[PBEsol] B3 N2 P1 in I-4m2, #119 (remark: doubtful): hole mass (harmonic mean over directions) = 0.272 m_e
[r2SCAN] Cr1 Fr1 Se2 in R3m, #160: hole mass (harmonic mean over directions) = 0.612 m_e, largest spin moment on one atom = 3.245 μB
[r2SCAN+rVV10] Br2 I1 Ir1 in C2, #5: hole mass (harmonic mean over directions) = 1.725 m_e, energy of mixing from IrI3 and IrBr3 in the C2/m structure = 11.34 meV/atom
[rev-vdW-DF2] Al2 Br1 I1 Te2 in P1, #1: hole mass (harmonic mean over directions) = 0.623 m_e
[HSE06] C3 Lu1 Sc3 in Cc, #9: hole mass (harmonic mean over directions) = 0.209 m_e, shear modulus (Hill average) = 64.95 GPa, Young's modulus (Hill average) = 163.6 GPa, energy of mixing from Sc4C3 and Lu4C3 in the I-43d structure = 14.36 meV/atom, Poisson's ratio (Hill average) = 0.260, longitudinal speed of sound in a polycrystal = 5.837 km/s
[PBEsol+D3] Ga2 In1 Se1 Te2 in Cm, #8, 2D sheet, 2-layer-thick film: hole mass (harmonic mean over directions) = 0.451 m_e
[PBEsol] Ag2 Be1 Sn1 Te4 in I-4, #82: hole mass (harmonic mean over directions) = 0.246 m_e
[PBEsol] Ge1 O8 Si2 Zn2 in C2/m, #12 (remark: doubtful): hole mass (harmonic mean over directions) = 2.417 m_e
[r2SCAN+D3(BJ)-ATM] Br2 S2 Zr1 in P-1, #2, 2D sheet, 4-layer-thick film: hole mass (harmonic mean over directions) = 2.640 m_e
[PBEsol] Mg1 Pb2 Se4 Sn1 in C2/m, #12 (remark: doubtful: the gap is so narrow that the bands may be inverted): hole mass (harmonic mean over directions) = 0.145 m_e
[SCAN+rVV10] Al2 Mg3 O8 Si1 in Cm, #8: hole mass (harmonic mean over directions) = 3.494 m_e
[PBEsol] Os2 S1 Sb2 Te1 in P-1, #2: hole mass (harmonic mean over directions) = 0.674 m_e, energy of mixing from OsSbTe and OsSbS in the P21/c structure = 57.18 meV/atom
[r2SCAN] Ga5 N8 Sc3 in I-4m2, #119: hole mass (harmonic mean over directions) = 1.516 m_e, median energy of the optical transitions = 6.510 eV, energy of mixing from ScN and GaN in the F-43m structure = 82.03 meV/atom
[HSE06+D3] As2 S2 Se1 in P21/c, #14 (remark: doubtful): hole mass (harmonic mean over directions) = 0.851 m_e
[r2SCAN] O3 Sn1 Zr1 in R-3, #148, 2D sheet, 2-layer-thick film: hole mass (harmonic mean over directions) = 0.753 m_e
[PBEsol] N1 O2 Sr1 Ta1 in I4cm, #108: hole mass (harmonic mean over directions) = 0.530 m_e, shear modulus (Hill average) = 105.1 GPa, Young's modulus (Hill average) = 257.2 GPa, elastic constant C11 = 306.8 GPa, elastic constant C12 = 96.08 GPa, elastic constant C13 = 97.74 GPa